According to r2SCAN, a Ga atom (bonded to 4 O; 3.55 Å from the defect) (the lower in shift of 2 such) at interstitial H (charge +1; as a hydroxyl; nearest metals Zn at 2.4 Å, In at 2.7 Å, Zn at 2.9 Å, Ga at 3.0 Å and Zn at 3.0 Å) in a-InGaZnO4 cooled at a rate of 3 × 10¹² K/s (remark: not checked against measurements; a learned potential made the glass; includes a lasting rearrangement of the glass; without the cell's charged background, about 0.2 eV higher per unit of positive charge; with the core hole its sign may differ) has a Ga 1s binding energy shift in the initial-state approximation, relative to the Ga mean in the pristine film of -0.10 eV and an initial-state Ga 1s core-level binding energy shift relative to the same atom in the defect-free structure of 0.06 eV.